DFT results

the reaction Zn(C2H5)2* → Zn(C2H5)* + C2H5* on Pt(111) by harmonic transition-state theory on rev-vdW-DF2 (remark: this method missed its lab check on barriers; it probably has a faster way to split; the saddle is mainly another motion than the bond's breaking) -> log10 of the forward rate constant in s⁻¹ at 200 °C 12.3, log10 of the forward rate constant in s⁻¹ at 300 °C 12.3, log10 of the forward rate constant in s⁻¹ at 400 °C 12.3, log10 k_b (s⁻¹ per site, unit coverages) at 300 °C 0.9, common logarithm of the reaction probability per molecule striking the surface from the gas at 300 °C 0.0
reaction Ta((CH3)3CN)(HN(CH3)2)(N(CH3)2)2(NH2)* → Ta((CH3)3CN)(N(CH3)2)2(NH2)* + HN(CH3)2* on N-terminated ε-TaN(10-11) by harmonic transition-state theory on rev-vdW-DF2 (remark: this method missed its lab check on barriers; the barrier may be too low, as DFT didn't follow the whole path) -> log10 of the forward rate constant in s⁻¹ at 200 °C 12.6, log10 of the forward rate constant in s⁻¹ at 300 °C 12.6, log10 of the forward rate constant in s⁻¹ at 400 °C 12.6, log10 k_b (s⁻¹ per site, unit coverages) at 300 °C -7.5
Mo(CH2CHCHCH2)3* dissociation into Mo(CH2CHCHCH2)2* and CH2CHCHCH2* on Mo(110) by harmonic transition-state theory on r2SCAN+rVV10//rev-vdW-DF2 (remark: the same calculation in rev-vdW-DF2 missed its lab check on barriers; the barrier may be far too high, as the path may not begin at the reactant's lowest pose; no saddle, as the path falls straight to the products) -> log10 of the forward rate constant in s⁻¹ at 200 °C -2.7, log10 of the forward rate constant in s⁻¹ at 300 °C 0.0, log10 of the forward rate constant in s⁻¹ at 400 °C 1.9
decomposition of adsorbed CHCHCH to adsorbed C2H2 and adsorbed CH on Co/Si-terminated CoSi2(110) by harmonic transition-state theory on r2SCAN+rVV10//rev-vdW-DF2 (remark: the same calculation in rev-vdW-DF2 missed its lab check on barriers; the barrier may be too low, as DFT didn't follow the whole path; a much lower path may exist) -> log10 of the forward rate constant in s⁻¹ at 200 °C -10.1, log10 of the forward rate constant in s⁻¹ at 300 °C -5.9, log10 of the forward rate constant in s⁻¹ at 400 °C -3.0, log10 k_b (s⁻¹ per site, unit coverages) at 300 °C -1.0
reaction Ru(hfac)2(CO)2* → Ru(hfac)2(CO)* + CO* on Ru(0001) precovered with 15.7 Zn per nm², 1.59 nm² cell, hfac: hexafluoroacetylacetonate by harmonic transition-state theory on r2SCAN+rVV10//rev-vdW-DF2 (remark: the same calculation in rev-vdW-DF2 missed its lab check on clean surfaces' barriers; may be too fast, as any rise to the separated fragments isn't counted) -> log10 of the forward rate constant in s⁻¹ at 200 °C -4.0, log10 of the forward rate constant in s⁻¹ at 300 °C -1.1, log10 of the forward rate constant in s⁻¹ at 400 °C 1.0, common logarithm of the reaction probability per molecule striking the surface from the gas at 300 °C -14.4
NiSi(010) surface step SiH2CH3(ad) → SiHCH3(ad) + H(ad) (Ni/Si-terminated, cell edges b < a < c) by harmonic transition-state theory on RPBE//rev-vdW-DF2 (remark: a bond is so stretched that an adsorbate may be little more than its pieces; the path may not begin at the reactant's pose; no saddle, as the path falls straight to the products) -> log10 of the forward rate constant in s⁻¹ at 200 °C 12.3, log10 of the forward rate constant in s⁻¹ at 300 °C 12.4, log10 of the forward rate constant in s⁻¹ at 400 °C 12.5
the reaction Al(C2H5)3* → Al(C2H5)2* + C2H5* on Al/Sc-terminated Al3Sc(111) precovered with 3.4 N(CH3)2 per nm², 1.16 nm² cell by harmonic transition-state theory on rev-vdW-DF2 (remark: this method missed its lab check on clean surfaces' barriers; the layer rearranges into a higher form than its reference, and a lower one may exist; may be too fast, as any rise to the separated fragments isn't counted) -> log10 of the forward rate constant in s⁻¹ at 200 °C 1.5, log10 of the forward rate constant in s⁻¹ at 300 °C 2.9, log10 of the forward rate constant in s⁻¹ at 400 °C 3.9
reaction TiCpCl3* → Ti(cyclo[CCHCHCHCH])Cl3* + H* on Al-terminated γ-TiAl(110) precovered with 6.6 H per nm², supercell area of 1.37 nm² by harmonic transition-state theory on r2SCAN+rVV10//rev-vdW-DF2 (remark: the same calculation in rev-vdW-DF2 missed its lab check on clean surfaces' barriers; the energy of spin polarization is rev-vdW-DF2's; the layer rearranges into a lower form than its reference; the layer has a lower arrangement that the search missed; counts from the reactant's rearranged layer; the top may be too high, as its layer is in a higher form than the reactant's; the slab's lower magnetic state isn't used; may be too fast, as any rise to the separated fragments isn't counted) -> log10 of the forward rate constant in s⁻¹ at 200 °C 0.0, log10 of the forward rate constant in s⁻¹ at 300 °C 2.1, log10 of the forward rate constant in s⁻¹ at 400 °C 3.7
the reaction AlH(CH3)2* → AlH(CH3)* + CH3* on Al/Ni-terminated NiAl(110) precovered with 7.5 CH3 per nm², 0.94 nm² cell by harmonic transition-state theory on rev-vdW-DF2 (remark: this method missed its lab check on clean surfaces' barriers; the layer rearranges into a lower form than its reference; an adsorbed state may be short-lived; the barrier may be far too high, as the path may not begin at the reactant's lowest pose; counts from the reactant's rearranged layer; the top may be too high, as its layer is in a higher form than the reactant's) -> log10 of the forward rate constant in s⁻¹ at 200 °C 6.0, log10 of the forward rate constant in s⁻¹ at 300 °C 7.2, log10 of the forward rate constant in s⁻¹ at 400 °C 8.0
AlFI3* → AlFI2* + I* on the Al-terminated D0₂₃ ZrAl3(110) surface by harmonic transition-state theory on rev-vdW-DF2 (remark: this method missed its lab check on barriers) -> log10 of the forward rate constant in s⁻¹ at 200 °C 8.6, log10 of the forward rate constant in s⁻¹ at 300 °C 9.3, log10 of the forward rate constant in s⁻¹ at 400 °C 9.8, log10 k_b (s⁻¹ per site, unit coverages) at 300 °C -1.6
SiBrN(CH3)2* → N(CH3)2* + SiBr* on Si-terminated Mo5Si3(110) by harmonic transition-state theory on RPBE//rev-vdW-DF2 -> log10 of the forward rate constant in s⁻¹ at 200 °C 1.7, log10 of the forward rate constant in s⁻¹ at 300 °C 3.4, log10 of the forward rate constant in s⁻¹ at 400 °C 4.7, log10 k_b (s⁻¹ per site, unit coverages) at 300 °C 2.7
Si2H6(ads) → SiH3SiH2(ads) + H(ads) on Si-terminated NbSi2(10-12), CH3O-precovered at 7.8 nm⁻², supercell area of 1.53 nm² by harmonic transition-state theory on RPBE//rev-vdW-DF2 (remark: the surface itself rearranges; an adsorbed state may be short-lived; it may split as it lands; the barrier may be far too high, as the top wasn't joined to the reactant; no saddle, as the path falls straight to the products; the reactant is unbound in this method, so this means little) -> log10 of the forward rate constant in s⁻¹ at 200 °C -12.0, log10 of the forward rate constant in s⁻¹ at 300 °C -8.3, log10 of the forward rate constant in s⁻¹ at 400 °C -5.6
reaction cyclo[CH(Si)CHCHCHCH]* → (Cp)* + Si* on Mo/Si-terminated tetragonal MoSi2(110) by harmonic transition-state theory on r2SCAN+rVV10//rev-vdW-DF2 (remark: the same calculation in rev-vdW-DF2 missed its lab check on barriers) -> log10 of the forward rate constant in s⁻¹ at 200 °C 8.4, log10 of the forward rate constant in s⁻¹ at 300 °C 9.2, log10 of the forward rate constant in s⁻¹ at 400 °C 9.8, log10 k_b (s⁻¹ per site, unit coverages) at 300 °C 7.1
the reaction CH3C(CH)O* → CH3C(C)O* + H* on Al-terminated RuAl(100) by harmonic transition-state theory on optB88-vdW//rev-vdW-DF2 (remark: the same calculation in rev-vdW-DF2 missed its lab check on barriers) -> log10 of the forward rate constant in s⁻¹ at 200 °C -2.0, log10 of the forward rate constant in s⁻¹ at 300 °C 0.6, log10 of the forward rate constant in s⁻¹ at 400 °C 2.3, log10 k_b (s⁻¹ per site, unit coverages) at 300 °C 2.9
CH3OH* dissociation to CH2OH* + H* on the Ti5Si3(0001) surface exposing both Si and Ti by harmonic transition-state theory on optB88-vdW//rev-vdW-DF2 (remark: the same calculation in rev-vdW-DF2 missed its lab check on barriers; the program warned about an electronic state) -> log10 of the forward rate constant in s⁻¹ at 200 °C 5.7, log10 of the forward rate constant in s⁻¹ at 300 °C 6.8, log10 of the forward rate constant in s⁻¹ at 400 °C 7.6, log10 k_b (s⁻¹ per site, unit coverages) at 300 °C -7.5, common logarithm of the reaction probability per molecule striking the surface from the gas at 300 °C -0.4
Hf(NH)Cl2* + H* → Hf(NH)Cl* + HCl* on HfN(100) (Hf/N termination) by harmonic transition-state theory on rev-vdW-DF2 (remark: this method missed its lab check on barriers; the path's real top is probably higher; a lower minimum lies just before the saddle; only an estimate, as no saddle converged; a reactant or product has no intact minimum) -> 200 °C forward rate constant per site at unit coverages, log10(k/s⁻¹) -16.8, 300 °C forward rate constant per site at unit coverages, log10(k/s⁻¹) -11.5, 400 °C forward rate constant per site at unit coverages, log10(k/s⁻¹) -7.7